DFT results

Formula & Symmetry & Case & Functional & Theoretical band gap [eV] & measured \\
\hline
tetragonal W₂PtAl₅ & P4/mmm, no. 123 & at the lattice parameters of W₂NiAl₅ & PBEsol & 0.00 & - \\
monoclinic Lu₄O₃S₃ & Cm, no. 8 & - & HSE06@PBE & 2.91 & - \\
trigonal ordered ZrSe₀.₅Te₁.₅ & P3m1, no. 156 & - & HSE06 & 0.00 & - \\
orthorhombic ordered Hf₀.₂₅Zr₀.₇₅O₂ & Pmmm, no. 47 & - & vdW-DF-cx & 3.29 & - \\
Mo2SSe3 & - & sheet & GFN1-xTB (tight binding) & 1.28 & - \\
monoclinic AuInSn₃ & Cc, no. 9 & +1% isotropic strain within the (100) plane & revPBE & 0.00 & - \\
monoclinic LaLuNb₂O₈ & C2, no. 5 & - & PBE & 3.58 & - \\
rhombohedral Li₄AgCl₅ & R3̄m, no. 166 & - & PBE+D3(BJ) & 3.20 & - \\
HfSn3O8 & Cmmm & at 4.5 GPa & SCAN & 1.64 & - \\
tetragonal Cu₂FCl & P4/mmm, no. 123 & under 8 GPa & PBE+U & 1.21 & - \\
PdCo3GeSi3 & R3 & - & r2SCAN & 0.00 & - \\
rock-salt magnesium selenide & Fm3̄m, no. 225 & - & PBE0@PBE & 3.39 & MgSe (zincblende, F-43m): band gap = 4.0 eV \\